DFT results

Within DFT-r2SCAN, Ba3(AsO4)2 in R-3m is found to have a lattice thermal conductivity along a at 300 K by the Boltzmann equation in r2SCAN of 1.37 W/(m K), a lattice thermal conductivity along b at 300 K by the Boltzmann equation in r2SCAN of 1.37 W/(m K), a lattice thermal conductivity along c at 300 K by the Boltzmann equation in r2SCAN of 1.71 W/(m K), a free path beyond which half of the heat is carried at 300 K by the Boltzmann equation in r2SCAN of 10.3 nm, a mean lattice thermal conductivity with one isotope of each element at 300 K by the Boltzmann equation in r2SCAN of 1.48 W/(m K) and a share of the heat-carrying phonons' scattering that is by four-phonon collisions at 300 K by the Boltzmann equation in r2SCAN of 21.7 %.

ordered CdSe0.75S0.25 in Pmn21 was studied in r2SCAN+rVV10, where its lattice thermal conductivity along a at 300 K by the Boltzmann equation in r2SCAN equals 4.41 W/(m K), its lattice thermal conductivity along b at 300 K by the Boltzmann equation in r2SCAN equals 4.63 W/(m K), its lattice thermal conductivity along c at 300 K by the Boltzmann equation in r2SCAN equals 4.96 W/(m K), its free path beyond which half of the heat is carried at 300 K by the Boltzmann equation in r2SCAN equals 152.2 nm, its mean lattice thermal conductivity with one isotope of each element at 300 K by the Boltzmann equation in r2SCAN equals 4.74 W/(m K) and its share of the heat-carrying phonons' scattering that is by four-phonon collisions at 300 K by the Boltzmann equation in r2SCAN equals 40.5 %.

Within DFT-r2SCAN, ZnInPS in R3m is found to have a lattice thermal conductivity along a at 300 K by the Boltzmann equation in r2SCAN of 12.41 W/(m K), a lattice thermal conductivity along b at 300 K by the Boltzmann equation in r2SCAN of 12.41 W/(m K), a lattice thermal conductivity along c at 300 K by the Boltzmann equation in r2SCAN of 15.18 W/(m K), a free path beyond which half of the heat is carried at 300 K by the Boltzmann equation in r2SCAN of 168.4 nm, a mean lattice thermal conductivity with one isotope of each element at 300 K by the Boltzmann equation in r2SCAN of 13.53 W/(m K) and a share of the heat-carrying phonons' scattering that is by four-phonon collisions at 300 K by the Boltzmann equation in r2SCAN of 14.6 %.

Within DFT-r2SCAN, Tb2Te3 in Fddd is found to have a lattice thermal conductivity along a at 300 K by the Boltzmann equation in r2SCAN of 2.08 W/(m K), a lattice thermal conductivity along b at 300 K by the Boltzmann equation in r2SCAN of 2.30 W/(m K), a lattice thermal conductivity along c at 300 K by the Boltzmann equation in r2SCAN of 2.07 W/(m K), a free path beyond which half of the heat is carried at 300 K by the Boltzmann equation in r2SCAN of 70.8 nm, a mean lattice thermal conductivity with one isotope of each element at 300 K by the Boltzmann equation in r2SCAN of 2.16 W/(m K) and a share of the heat-carrying phonons' scattering that is by four-phonon collisions at 300 K by the Boltzmann equation in r2SCAN of 5.2 %.

Within r2SCAN+rVV10, ordered CdSn0.5Si0.5P2 in I-4 is found to have a lattice thermal conductivity along a at 300 K by the Boltzmann equation in r2SCAN of 12.53 W/(m K), a lattice thermal conductivity along b at 300 K by the Boltzmann equation in r2SCAN of 12.53 W/(m K), a lattice thermal conductivity along c at 300 K by the Boltzmann equation in r2SCAN of 10.66 W/(m K), a free path beyond which half of the heat is carried at 300 K by the Boltzmann equation in r2SCAN of 417.7 nm, a mean lattice thermal conductivity with one isotope of each element at 300 K by the Boltzmann equation in r2SCAN of 12.27 W/(m K) and a share of the heat-carrying phonons' scattering that is by four-phonon collisions in r2SCAN with dispersion forces at 300 K of 12.7 %.

ScAlO3 in P63cm was studied in DFT-r2SCAN, where its lattice thermal conductivity along a at 300 K by the Boltzmann equation in r2SCAN equals 17.29 W/(m K), its lattice thermal conductivity along b at 300 K by the Boltzmann equation in r2SCAN equals 17.29 W/(m K), its lattice thermal conductivity along c at 300 K by the Boltzmann equation in r2SCAN equals 18.08 W/(m K), its free path beyond which half of the heat is carried at 300 K by the Boltzmann equation in r2SCAN equals 65.2 nm, its mean lattice thermal conductivity with one isotope of each element at 300 K by the Boltzmann equation in r2SCAN equals 17.75 W/(m K) and its share of the heat-carrying phonons' scattering that is by four-phonon collisions at 300 K by the Boltzmann equation in r2SCAN equals 3.4 %.

ordered Ga0.25Al0.75N in Pm was studied in DFT-r2SCAN, where its lattice thermal conductivity along a at 300 K by the Boltzmann equation in r2SCAN equals 123.23 W/(m K), its lattice thermal conductivity along b at 300 K by the Boltzmann equation in r2SCAN equals 174.71 W/(m K), its lattice thermal conductivity along c at 300 K by the Boltzmann equation in r2SCAN equals 130.76 W/(m K), its free path beyond which half of the heat is carried at 300 K by the Boltzmann equation in r2SCAN equals 519.3 nm, its mean lattice thermal conductivity with one isotope of each element at 300 K by the Boltzmann equation in r2SCAN equals 148.48 W/(m K) and its share of the heat-carrying phonons' scattering that is by four-phonon collisions at 300 K by the Boltzmann equation in r2SCAN equals 2.0 %.

Within r2SCAN+rVV10, pyrite-type CdSe2 is found to have a lattice thermal conductivity along a at 300 K by the Boltzmann equation in r2SCAN of 1.71 W/(m K), a lattice thermal conductivity along b at 300 K by the Boltzmann equation in r2SCAN of 1.71 W/(m K), a lattice thermal conductivity along c at 300 K by the Boltzmann equation in r2SCAN of 1.71 W/(m K), a free path beyond which half of the heat is carried at 300 K by the Boltzmann equation in r2SCAN of 25.3 nm, a mean lattice thermal conductivity with one isotope of each element at 300 K by the Boltzmann equation in r2SCAN of 1.71 W/(m K) and a share of the heat-carrying phonons' scattering that is by four-phonon collisions at 300 K by the Boltzmann equation in r2SCAN of 11.1 %.

Within DFT-r2SCAN, PdSe in P42/mmc (remark: without scattering by electrons) is found to have a lattice thermal conductivity along a at 300 K by the Boltzmann equation in r2SCAN of 17.48 W/(m K), a lattice thermal conductivity along b at 300 K by the Boltzmann equation in r2SCAN of 17.48 W/(m K), a lattice thermal conductivity along c at 300 K by the Boltzmann equation in r2SCAN of 12.05 W/(m K), a mean lattice thermal conductivity with one isotope of each element at 300 K by the Boltzmann equation in r2SCAN of 16.20 W/(m K) and a lattice thermal conductivity in its best direction at 300 K by the Boltzmann equation in r2SCAN of 17.48 W/(m K).

Si2BP in I-42d was studied in DFT-r2SCAN, where its lattice thermal conductivity along a at 300 K by the Boltzmann equation in r2SCAN equals 161.65 W/(m K), its lattice thermal conductivity along b at 300 K by the Boltzmann equation in r2SCAN equals 161.65 W/(m K), its lattice thermal conductivity along c at 300 K by the Boltzmann equation in r2SCAN equals 164.60 W/(m K), its free path beyond which half of the heat is carried at 300 K by the Boltzmann equation in r2SCAN equals 461.5 nm, its mean lattice thermal conductivity with one isotope of each element at 300 K by the Boltzmann equation in r2SCAN equals 173.37 W/(m K) and its share of the heat-carrying phonons' scattering that is by four-phonon collisions at 300 K by the Boltzmann equation in r2SCAN equals 4.0 %.

Na3TeF in Pm-3m was studied in r2SCAN+rVV10, where its lattice thermal conductivity along a at 300 K by the Boltzmann equation in r2SCAN equals 1.96 W/(m K), its lattice thermal conductivity along b at 300 K by the Boltzmann equation in r2SCAN equals 1.96 W/(m K), its lattice thermal conductivity along c at 300 K by the Boltzmann equation in r2SCAN equals 1.96 W/(m K), its free path beyond which half of the heat is carried at 300 K by the Boltzmann equation in r2SCAN equals 6.3 nm, its mean lattice thermal conductivity with one isotope of each element at 300 K by the Boltzmann equation in r2SCAN equals 1.97 W/(m K) and its share of the heat-carrying phonons' scattering that is by four-phonon collisions at 300 K by the Boltzmann equation in r2SCAN equals 17.4 %.

ordered Mg0.5Cd0.25Zn0.25Se in I-42m was studied in r2SCAN+rVV10, where its lattice thermal conductivity along a at 300 K by the Boltzmann equation in r2SCAN equals 7.61 W/(m K), its lattice thermal conductivity along b at 300 K by the Boltzmann equation in r2SCAN equals 7.61 W/(m K), its lattice thermal conductivity along c at 300 K by the Boltzmann equation in r2SCAN equals 6.27 W/(m K), its free path beyond which half of the heat is carried at 300 K by the Boltzmann equation in r2SCAN equals 115.4 nm, its mean lattice thermal conductivity with one isotope of each element at 300 K by the Boltzmann equation in r2SCAN equals 7.42 W/(m K) and its share of the heat-carrying phonons' scattering that is by four-phonon collisions at 300 K by the Boltzmann equation in r2SCAN equals 17.0 %.